{"compound": "ordered Mo0.25W0.75S2", "space_group": "Imm2", "system": "uniaxial ε_[100] = -1.5%, ε_⊥ = 0", "method": "GFN1-xTB (tight binding)", "hole eff. mass (directional harmonic avg.) [mₑ]": 1.014}